Simulation summary

AlSiP₃ [Pnma], (001) facet, 6.1 Å film | DFT (r2SCAN) | VBM depth below vacuum: 5.3 eV
ordered Cd₀.₅Zn₀.₅O [Cmc2₁], (010) facet, 19.0 Å film | hybrid DFT (HSE06) | VBM depth below vacuum: 6.1 eV
WSTe [Pmma], isolated sheet, 2 layers | HSE06+D3 | VBM depth below vacuum: 5.2 eV
LiBaP [P6₃/mmc], (112̄0) facet, 4.5 Å film | vdW-DF3-opt2 | VBM depth below vacuum: 2.3 eV
Cs₂LiFeCl₆ [Fm3̄m], (110) facet, 10.6 Å film | r²SCAN+rVV10 (remark: not the ground state) | VBM depth below vacuum: 6.7 eV
Mg2Cd3S3Se2 [Imm2], (100) surface, 6.2 Å film | hybrid DFT (HSE06) | VBM depth below vacuum: 6.2 eV
Ca4BiTe2Br [I4/mmm], (100) surface, 9.4 Å film | rev-vdW-DF2 | VBM depth below vacuum: 4.2 eV
IrSbP [P2₁/c], (010) facet, 12.3 Å film | TM | VBM depth below vacuum: 4.9 eV